Calculations on the recoil ejection of Al from the surface of clean Al(111) (kick 50° from the outward normal at a random open azimuth to the Al atom, which has 9 Al-Al bonds to the surface and is outermost, 0.83 nm² cell at 0 K) with r²SCAN yield a mean length of its Al-Al bonds to the surface (before the kick) of 2.83 Å, a Bader charge on the kicked Al atom before the kick of 0.01 e and an average Bader charge on the bonded Al neighbours prior to recoil of 0.00 e.